{"compound": "CH3CH2CHCH2/Ru(10-15) adsorption system", "method": "rev-vdW-DF2", "d(C_ads–Ru_surf), shortest [Å]": 2.13, "d(H_ads–Ru_surf), shortest [Å]": 2.00, "longest carbon-carbon bond length in the adsorbate [Å]": 1.53}